Simulation summary

a collision-limit estimate on CCSD(T)//PBE0-D3(BJ) gives the gas-phase reaction AsH2(iPr) → AsH2 + iPr (remark: not checked against measurements) an upper limit of log10 k∞ (k∞ in s⁻¹) at 200 °C of -8.4, an upper limit of log10 k∞ (k∞ in s⁻¹) at 300 °C of -3.7 and an upper limit of log10 k∞ (k∞ in s⁻¹) at 400 °C of -0.4.
a collision-limit estimate on ωB97M-V//PBE0-D3(BJ) predicts that the gas-phase reaction Si(NMe2)3(OH) → Si(NMe2)2(OH) + NMe2 (remark: not checked against measurements) has an upper limit of log10 k∞ (k∞ in s⁻¹) at 200 °C of -26.4, an upper limit of log10 k∞ (k∞ in s⁻¹) at 300 °C of -18.2 and an upper limit of log10 k∞ (k∞ in s⁻¹) at 400 °C of -12.5.
a collision-limit estimate on r²SCAN-D4//PBE0-D3(BJ) gives the gas-phase reaction TiCl4(NMe3) → TiCl4 + NMe3 (remark: not checked against measurements; at the collision or kT/h limit) an upper limit of log10 k∞ (k∞ in s⁻¹) at 300 °C of 13.1 and an upper limit of log10 k∞ (k∞ in s⁻¹) at 400 °C of 13.1.
a collision-limit estimate on PBE0-D3(BJ) predicts that the gas-phase reaction BCl2(NEt2) → BCl(NEt2) + Cl (remark: not checked against measurements) has an upper limit of log10 k∞ (k∞ in s⁻¹) at 200 °C of -36.9, an upper limit of log10 k∞ (k∞ in s⁻¹) at 300 °C of -27.4 and an upper limit of log10 k∞ (k∞ in s⁻¹) at 400 °C of -20.7.